We ran PET-OMat-S (machine-learned potential) on LiAgNiTe2 [No. 12] and found that its lowest zone-center optical phonon frequency (negative if imaginary) is -143.3 cm⁻¹.
When ScSb [Fm-3m] (on the lattice of ScBi) is calculated with DFT (PBE), the electronic DOS in a window of about ±0.2 eV centered on the Fermi energy is 0.185 states/eV per atom, the avg. Fermi velocity vF is 6.043 10⁵ m/s, the polycrystalline shear modulus in the Voigt-Reuss-Hill approximation is 30.49 GPa, the Young's modulus E in the Hill approximation is 75.71 GPa, the elastic stiffness coefficient c11 is 108.1 GPa and the elastic stiffness coefficient c12 is 19.18 GPa.
When Hf2CN [No. 59] ((100) plane strained biaxially by -2.4%) is calculated with optB88-vdW, the theoretical energy gap is 0.0 eV.
When Bi2FeNiO6 [R3] (+0.75% uniaxial strain along [0001]) is calculated with DFT (PBEsol), the unit-cell edge length a is 5.446 angstrom, the lattice parameter c is 13.27 angstrom, the crystal density is 9.189 g/cc, the average nearest-neighbor distance ⟨dNN⟩ is 2.005 angstrom, the minimum first-shell coordination distance d_min of Ni is 1.981 angstrom and the maximum first-shell bond length around nickel is 2.058 angstrom.